Calculated properties

| compound | symmetry | functional | polaron mass for holes [m₀] |
|---|---|---|---|
| CdGeP2 chalcopyrite | - | r²SCAN | 0.29 |
| monoclinic ScVO2(SeO3)2 | P2_1/c | r²SCAN | 9.8 |
| ZnInAlO4 | Cmcm | r²SCAN | 6.4 |
| trigonal Cd(OH)2 | P-3m1 | r2SCAN+rVV10 and r2SCAN | 3.1 |
| alpha-cristobalite AlPO4 | - | r²SCAN | 11 |
| orthorhombic Lu2TiO5 | Pnma | r²SCAN | 7.4 |
| orthorhombic ordered Hg0.25Cd0.75S | Pmn2_1 | r2SCAN+rVV10 and r2SCAN | 1.4 |
| half-Heusler TiRhSb | F-43m | r²SCAN | 0.99 |